{"formula": "a-In-Zn-O (cation ratio In:Zn = 5:1)", "case": "O atom (bonded to 4 In; 3.52 Å from the defect) at interstitial H (charge -1; as a hydroxyl; nearest metals Zn at 2.4 Å, In at 2.6 Å, In at 2.6 Å, In at 2.7 Å and In at 2.9 Å)", "xc": "LAK on r2SCAN geometries", "remark": "such values missed their lab check; a learned potential made the glass; metals trap two of the electrons, and in HSE06 such forms are almost never as stable as charge +1; includes a lasting rearrangement of the glass", "¹⁷O QCC (C_Q) [MHz]": 2.94}
{"formula": "amorphous In-Zn oxide (In:Zn = 1:1)", "case": "O atom (of a hydroxyl; neighbours Zn at 2.01 Å (which has 3 O), In at 2.17 Å (5 O); H at 1.001 Å; 1.0 Å from the defect) at an O vacancy holding two H (charge +2; as one H on metal and a hydroxyl; the missing O was bonded to 3 In and 1 Zn; nearest metals Zn at 1.8 Å, In at 2.2 Å, In at 2.3 Å, In at 2.8 Å and In at 3.0 Å)", "xc": "HSE06 on r2SCAN geometries", "remark": "such values missed their lab check; a learned potential made the glass; the sign means little, as η is near 1", "¹⁷O QCC (C_Q) [MHz]": -4.11, "asymmetry parameter of the nuclear quadrupole interaction": 0.90}
{"formula": "amorphous InGaZnO_x (In/Ga/Zn molar ratio 1/4/1)", "case": "O atom (bonded to 2 In and 2 Ga at 1.97 to 2.17 Å), sample 4, generated by quenching, no defect introduced", "xc": "LAK on r2SCAN geometries", "remark": "such values missed their lab check; a learned potential made the glass; the sign means little, as η is near 1", "¹⁷O QCC (C_Q) [MHz]": 1.53}
{"formula": "a-In-Zn-O (cation ratio In:Zn = 1:3)", "case": "O atom (bonded to 2 In and 2 Zn; 3.60 Å from the defect) at an O vacancy with one H 2.1 Å away (charge -1; as H on metal; the missing O was bonded to 2 In and 2 Zn; the metals nearest to the vacant site are Zn at 1.7 Å, In at 2.0 Å, Zn at 2.3 Å, In at 2.6 Å and Zn at 2.6 Å)", "xc": "LAK on r2SCAN geometries", "remark": "such values missed their lab check; a learned potential made the glass; it may ionize in a larger cell; metals trap two of the electrons, and in HSE06 such forms are almost never as stable as charge +1; the sign means little, as η is near 1", "¹⁷O QCC (C_Q) [MHz]": -2.33}
{"formula": "amorphous Ga-Zn oxide (Ga:Zn = 2:1)", "case": "O atom (bonded to 2 Ga and 2 Zn; 2.74 Å from the defect) at an O vacancy holding one H (charge -1; as H on metal; the missing O was bonded to 3 Ga; nearest metals Ga at 1.5 Å, Ga at 1.7 Å, Ga at 2.1 Å, Zn at 3.6 Å and Ga at 3.6 Å)", "xc": "HSE06 on r2SCAN geometries", "remark": "such values missed their lab check; a learned potential made the glass; metals trap two of the electrons", "¹⁷O QCC (C_Q) [MHz]": 3.10}
{"formula": "amorphous InGaZnO_x (In/Ga/Zn molar ratio 2/3/1)", "case": "O atom (bonded to 2 Ga and 1 Zn at 1.80 to 1.97 Å), sample 6, generated by quenching, no defect introduced", "xc": "r2SCAN with semicore states", "remark": "such values missed their lab check; a learned potential made the glass", "¹⁷O QCC (C_Q) [MHz]": 5.47}
{"formula": "a-In-Ga-O (cation ratio In:Ga = 1:5)", "case": "O atom (bonded to 3 Ga; 2.79 Å from the defect) at an O vacancy holding one H (charge +1; as H on metal; the missing O was bonded to 3 Ga; nearest metals Ga at 1.9 Å, Ga at 2.1 Å, Ga at 2.4 Å, Ga at 3.4 Å and Ga at 3.6 Å)", "xc": "HSE06 on r2SCAN geometries", "remark": "such values missed their lab check; a learned potential made the glass; includes a lasting rearrangement of the glass", "¹⁷O QCC (C_Q) [MHz]": 5.68}
{"formula": "amorphous In-Zn oxide (In:Zn = 1:2)", "case": "O atom (bonded to 4 Zn; 2.72 Å from the defect) at an O vacancy with one H 2.9 Å away (charge -1; as H on metal; the missing O was bonded to 4 Zn; the metals nearest to the vacant site are Zn at 1.5 Å, Zn at 1.6 Å, Zn at 1.8 Å, Zn at 2.3 Å and Zn at 3.2 Å)", "xc": "LAK on r2SCAN geometries", "remark": "such values missed their lab check; a learned potential made the glass; it may ionize in a larger cell; metals trap two of the electrons, and in HSE06 such forms are almost never as stable as charge +1", "¹⁷O QCC (C_Q) [MHz]": -2.29}
{"formula": "amorphous InGaZnO_x (In/Ga/Zn molar ratio 1/2/1)", "case": "O atom (bonded to 1 In, 1 Ga and 1 Zn; 3.13 Å from the defect) at an O vacancy holding two H (charge +2; as one H on metal and a hydroxyl; the missing O was bonded to 2 In, 1 Ga and 1 Zn; nearest metals Zn at 2.0 Å, In at 2.2 Å, In at 2.3 Å, Ga at 2.5 Å and In at 3.4 Å)", "xc": "HSE06 on r2SCAN geometries", "remark": "such values missed their lab check; a learned potential made the glass", "¹⁷O QCC (C_Q) [MHz]": 2.92}
{"formula": "a-Ga-Zn-O (cation ratio Ga:Zn = 1:2)", "case": "O atom (bonded to 1 Ga and 3 Zn; 2.55 Å from the defect) at an O vacancy (charge +2; the missing O was bonded to 1 Ga and 3 Zn; nearest metals Ga at 2.1 Å, Zn at 2.4 Å, Zn at 2.4 Å, Zn at 2.6 Å and Zn at 3.3 Å)", "xc": "LAK on r2SCAN geometries", "remark": "such values missed their lab check; a learned potential made the glass; includes a lasting rearrangement of the glass", "¹⁷O QCC (C_Q) [MHz]": -1.26}
{"formula": "a-Ga2O3", "case": "O atom (bonded to 3 Ga; 3.33 Å from the defect) at interstitial H (charge -1; as a hydroxyl; nearest metals Ga at 2.5 Å, Ga at 2.6 Å, Ga at 2.9 Å, Ga at 3.2 Å and Ga at 3.2 Å)", "xc": "LAK on r2SCAN geometries", "remark": "such values missed their lab check; a learned potential made the glass; it may ionize in a larger cell; metals trap two of the electrons", "¹⁷O QCC (C_Q) [MHz]": 4.83}
{"formula": "amorphous InGaZnO_x (In/Ga/Zn molar ratio 1/1/2)", "case": "O atom (bonded to 1 Ga and 2 Zn; 2.99 Å from the defect) at an O vacancy with one H 2.2 Å away (charge -1; as H on metal; the missing O was bonded to 2 Ga and 1 Zn; the metals nearest to the vacant site are Ga at 1.6 Å, Zn at 1.7 Å, Ga at 2.7 Å, Zn at 3.1 Å and Zn at 3.2 Å)", "xc": "r2SCAN", "remark": "such values missed their lab check; a learned potential made the glass; metals trap two of the electrons, and in HSE06 such forms are almost never as stable as charge +1; includes a lasting rearrangement of the glass", "¹⁷O QCC (C_Q) [MHz]": 4.82, "asymmetry parameter of the nuclear quadrupole interaction": 0.31}
{"formula": "amorphous In-Ga oxide (In:Ga = 2:1)", "case": "O atom (bonded to 4 In; to 3 In without the defect; 2.40 Å from the defect) at interstitial H (charge -1; as H on metal; nearest metals In at 1.8 Å, In at 2.0 Å, In at 2.1 Å, Ga at 3.2 Å and In at 3.5 Å)", "xc": "r2SCAN", "remark": "such values missed their lab check; a learned potential made the glass; usually not the lowest form at this charge", "¹⁷O QCC (C_Q) [MHz]": 2.01, "asymmetry parameter of the nuclear quadrupole interaction": 0.40}
{"formula": "amorphous InGaZnO_x (In/Ga/Zn molar ratio 1/1/4)", "case": "O atom (bonded to 4 Zn; 3.46 Å from the defect) at interstitial H (charge -1; as H on metal; nearest metals Zn at 1.6 Å, Ga at 2.2 Å, Ga at 2.6 Å, Ga at 3.0 Å and Zn at 3.1 Å)", "xc": "HSE06 on r2SCAN geometries", "remark": "such values missed their lab check; a learned potential made the glass; usually not the lowest form at this charge; includes a lasting rearrangement of the glass", "¹⁷O QCC (C_Q) [MHz]": 1.41}
{"formula": "amorphous InGaZnO_x (In/Ga/Zn molar ratio 3/1/1)", "case": "O atom (bonded to 2 In, 1 Ga and 1 Zn; 3.95 Å from the defect) at an O vacancy (charge 0; the missing O was bonded to 2 In and 1 Ga; nearest metals In at 1.6 Å, Ga at 1.7 Å, In at 2.2 Å, In at 3.1 Å and Zn at 3.5 Å)", "xc": "LAK on r2SCAN geometries", "remark": "such values missed their lab check; a learned potential made the glass; the sign means little, as η is near 1", "¹⁷O QCC (C_Q) [MHz]": 1.92}
{"formula": "amorphous InGaZnO_x (In/Ga/Zn molar ratio 2/1/3)", "case": "O atom (bonded to 2 In, 1 Ga and 1 Zn; to 1 In, 1 Ga and 1 Zn without the defect; 3.75 Å from the defect) at an O vacancy holding one H (charge +1; as H on metal; the missing O was bonded to 1 Ga and 2 Zn; nearest metals Ga at 1.8 Å, Zn at 1.9 Å, Zn at 2.1 Å, Zn at 2.9 Å and Ga at 3.3 Å)", "xc": "HSE06 on r2SCAN geometries", "remark": "such values missed their lab check; a learned potential made the glass", "¹⁷O QCC (C_Q) [MHz]": 3.56}
{"formula": "a-Ga-Zn-O (cation ratio Ga:Zn = 5:1)", "case": "O atom (of a hydroxyl; neighbours Ga at 1.87 Å (which has 4 O), Zn at 2.01 Å (4 O), Zn at 2.19 Å (5 O); H at 1.027 Å; 1.03 Å from the defect) at interstitial H (charge -1; as a hydroxyl; nearest metals Ga at 2.4 Å, Zn at 2.5 Å, Zn at 2.5 Å, Ga at 2.6 Å and Ga at 2.7 Å)", "xc": "r2SCAN", "remark": "such values missed their lab check; a learned potential made the glass; metals trap two of the electrons; includes a lasting rearrangement of the glass", "¹⁷O QCC (C_Q) [MHz]": -3.30, "asymmetry parameter of the nuclear quadrupole interaction": 0.48}
{"formula": "a-Ga-Zn-O (cation ratio Ga:Zn = 1:5)", "case": "O atom (bonded to 4 Zn; 2.66 Å from the defect) at an O vacancy with one H 2.1 Å away (charge -1; as H on metal; the missing O was bonded to 1 Ga and 2 Zn; the metals nearest to the vacant site are Ga at 1.4 Å, Zn at 1.7 Å, Zn at 1.7 Å, Zn at 2.9 Å and Ga at 3.2 Å)", "xc": "HSE06 on r2SCAN geometries", "remark": "such values missed their lab check; a learned potential made the glass; metals trap two of the electrons, and in HSE06 such forms are almost never as stable as charge +1", "¹⁷O QCC (C_Q) [MHz]": -1.87}
{"formula": "a-In-Zn-O (cation ratio In:Zn = 2:1)", "case": "O atom (bonded to 3 In and 1 Zn; 3.98 Å from the defect) at interstitial H (charge -1; as H on metal; nearest metals In at 1.9 Å, In at 2.0 Å, Zn at 2.9 Å, In at 3.1 Å and In at 3.1 Å)", "xc": "LAK on r2SCAN geometries", "remark": "such values missed their lab check; a learned potential made the glass; usually not the lowest form at this charge", "¹⁷O QCC (C_Q) [MHz]": -2.28}
{"formula": "amorphous InGaZnO_x (In/Ga/Zn molar ratio 1/3/2)", "case": "O atom (bonded to 2 Ga and 1 Zn; 3.84 Å from the defect) at an O vacancy (charge 0; the missing O was bonded to 1 In and 2 Ga; nearest metals Ga at 1.8 Å, In at 1.8 Å, Ga at 2.8 Å, Ga at 3.3 Å and Zn at 3.3 Å)", "xc": "HSE06 on r2SCAN geometries", "remark": "such values missed their lab check; a learned potential made the glass", "¹⁷O QCC (C_Q) [MHz]": 5.44}
{"formula": "a-Ga-Zn-O (cation ratio Ga:Zn = 1:1)", "case": "O atom (bonded to 2 Ga and 2 Zn at 1.85 to 2.36 Å), sample 4, generated by quenching, no defect introduced", "xc": "LAK on r2SCAN geometries", "remark": "such values missed their lab check; a learned potential made the glass", "¹⁷O QCC (C_Q) [MHz]": 3.37}
{"formula": "a-InGaZnO4", "case": "O atom (bonded to 2 In, 1 Ga and 1 Zn; 3.05 Å from the defect) at an O vacancy holding one H (charge -1; as H on metal; the missing O was bonded to 2 Ga and 1 Zn; nearest metals Ga at 1.5 Å, Ga at 1.5 Å, Zn at 2.0 Å, Zn at 3.8 Å and In at 3.8 Å)", "xc": "LAK on r2SCAN geometries", "remark": "such values missed their lab check; a learned potential made the glass; metals trap two of the electrons, and in HSE06 such forms are almost never as stable as charge +1", "¹⁷O QCC (C_Q) [MHz]": 2.40}
{"formula": "amorphous InGaZnO_x (In/Ga/Zn molar ratio 3/2/1)", "case": "O atom (bonded to 2 In and 1 Ga; 3.16 Å from the defect) at an O vacancy holding one H (charge +1; as H on metal; the missing O was bonded to 3 In and 1 Ga; nearest metals In at 2.1 Å, In at 2.3 Å, In at 2.3 Å, Ga at 2.4 Å and Ga at 3.7 Å)", "xc": "HSE06 on r2SCAN geometries", "remark": "such values missed their lab check; a learned potential made the glass", "¹⁷O QCC (C_Q) [MHz]": 5.26}
{"formula": "a-In-Ga-O (cation ratio In:Ga = 3:1)", "case": "O atom (bonded to 3 In; 2.62 Å from the defect) at interstitial H (charge -1; as H on metal; nearest metals In at 1.7 Å, In at 2.0 Å, In at 3.0 Å, In at 3.3 Å and In at 3.4 Å)", "xc": "r2SCAN", "remark": "such values missed their lab check; a learned potential made the glass; usually not the lowest form at this charge", "¹⁷O QCC (C_Q) [MHz]": 4.97, "asymmetry parameter of the nuclear quadrupole interaction": 0.31}
{"formula": "amorphous InGaZnO_x (In/Ga/Zn molar ratio 10/1/1)", "case": "O atom (bonded to 3 In and 1 Ga; to 4 In without the defect; 1.72 Å from the defect) at an O vacancy (charge +2; the missing O was bonded to 2 In and 1 Ga; nearest metals Ga at 1.3 Å, In at 2.4 Å, In at 2.5 Å, Zn at 2.9 Å and In at 3.3 Å)", "xc": "HSE06 on r2SCAN geometries", "remark": "such values missed their lab check; a learned potential made the glass; includes a lasting rearrangement of the glass", "¹⁷O QCC (C_Q) [MHz]": 3.93}
{"formula": "amorphous In-Ga oxide (In:Ga = 1:1)", "case": "O atom (bonded to 2 In and 1 Ga; 2.78 Å from the defect) at an O vacancy (charge 0; the missing O was bonded to 3 In and 1 Ga; nearest metals Ga at 1.5 Å, In at 2.0 Å, In at 2.4 Å, In at 2.5 Å and Ga at 3.5 Å)", "xc": "HSE06 on r2SCAN geometries", "remark": "such values missed their lab check; a learned potential made the glass", "¹⁷O QCC (C_Q) [MHz]": 6.52}
{"formula": "amorphous InGaZnO_x (In/Ga/Zn molar ratio 2/1/2)", "case": "O atom (bonded to 1 Ga and 2 Zn at 1.86 to 1.94 Å), sample 5, generated by quenching, no defect introduced", "xc": "r2SCAN with semicore states", "remark": "such values missed their lab check; a learned potential made the glass", "¹⁷O QCC (C_Q) [MHz]": 4.06}
{"formula": "amorphous InGaZnO_x (In/Ga/Zn molar ratio 5/1/6)", "case": "O atom (bonded to 2 In and 2 Zn; 3.55 Å from the defect) at interstitial H (charge -1; as a hydroxyl; nearest metals In at 2.7 Å, Zn at 2.7 Å, Ga at 2.8 Å, Zn at 2.8 Å and Zn at 3.3 Å)", "xc": "LAK on r2SCAN geometries", "remark": "such values missed their lab check; a learned potential made the glass; it may ionize in a larger cell; metals trap two of the electrons, and in HSE06 such forms are almost never as stable as charge +1", "¹⁷O QCC (C_Q) [MHz]": -1.98}
{"formula": "amorphous InGaZnO_x (In/Ga/Zn molar ratio 1/3/6)", "case": "O atom (of a hydroxyl; neighbours Zn at 2.01 Å (which has 5 O), Ga at 2.06 Å (6 O); H at 0.967 Å; 0.97 Å from the defect) at interstitial H (charge -1; as a hydroxyl; nearest metals Zn at 2.5 Å, Ga at 2.5 Å, Zn at 2.5 Å, Ga at 2.7 Å and Zn at 3.0 Å)", "xc": "HSE06 on r2SCAN geometries", "remark": "such values missed their lab check; a learned potential made the glass; metals trap two of the electrons, and in HSE06 such forms are almost never as stable as charge +1; includes a lasting rearrangement of the glass", "¹⁷O QCC (C_Q) [MHz]": -6.91, "asymmetry parameter of the nuclear quadrupole interaction": 0.82}